Calculated properties

According to r²SCAN, CdZnS$_2$ (space group #115) (at a pressure of 2 GPa) has a directionally averaged hole effective mass (harmonic mean) of 0.374 m_e.
According to GGA-PBE, IrAg (space group P-6m2) has a formation energy from the elements of 0.40 eV atom⁻¹.
According to r²SCAN, hexagonal potassium antimonide has an electron effective mass of 0.17 m_e.
In experiments on Na (Im-3m), the band gap is 0 eV (bcc, a metal, no gap). At the WC level, Na (space group Im-3m) shows a calculated electronic band gap of 0.00 eV.
At the PET-OMAD-S (machine-learned potential) level, zinc-blende BeSe (space group F-43m) (at 12 GPa) shows an average volume per atom of 14.9 A^3/atom.
According to mBJ, T2-MgAl$_2$C$_2$ (space group #164) (uniaxially strained by +2% along [11-20]) (remark: doubtful) has a directionally averaged hole effective mass (harmonic mean) of 0.652 m_e.
In the lab, unstrained BAs (zincblende, F-43m) shows a thermal conductivity of 1180 W/(m K) (single crystal, 298 K, isotopically pure 11B, highest of many spots, time-domain thermoreflectance). At the GGA-PBEsol level, cubic boron arsenide (space group #216) (uniaxially strained by -2.25% along [110]) shows a lowest zone-center optical phonon frequency (negative if imaginary) of 692.9 1/cm, a directionally averaged lattice thermal conductivity κ$_L$ at room temperature of 1174 W m-1 K-1 and a lattice thermal conductivity (κ$_{xx}$ + κ$_{yy}$ + κ$_{zz}$)/3 at room temperature with one isotope per element of 1338 W m-1 K-1.
At the GGA-PBEsol level, TiZr$_3$N$_4$ (space group #123) shows a formation energy from the elements of -1.88 eV atom⁻¹.
At the r²SCAN level, Ba2CaN2 (space group I4/mmm) (remark: doubtful) shows a formation energy from the elements of -0.43 eV atom⁻¹.
According to optB88-vdW, SrCaZnN$_2$ (space group #63) (remark: doubtful) has an electron effective mass of 0.37 m_e.
At the GGA-PBEsol level, KLi (space group Pm-3m) shows a calculated electronic band gap of 0.00 eV.
According to HSEsol, lanthanum yttrium oxide (LaYO$_3$) (space group #187) has a calculated electronic band gap of 3.11 eV.
According to r²SCAN, TiZn$_3$ (space group #225) has a density of states within about 0.2 eV of the Fermi energy of 0.446 states/eV per atom and an average Fermi velocity of 3.902 10⁵ m/s.
According to PET-MAD-S 1.6 (machine-learned potential), VWC (space group I-4m2) has an average volume per atom of 11.7 A^3/atom.
At the GGA-PBEsol level, SrGaSiH (space group #156) (remark: doubtful: the gap is so narrow that the bands may be inverted) shows a directionally averaged hole effective mass (harmonic mean) of 0.534 m_e.
As measured, ZnSe (α, F-43m) has a formation enthalpy of -164.5 kJ/mol (298.15 K, vapour pressure). According to PW91, zinc selenide (ZnSe) (space group #194) has a formation energy from the elements of -0.41 eV atom⁻¹.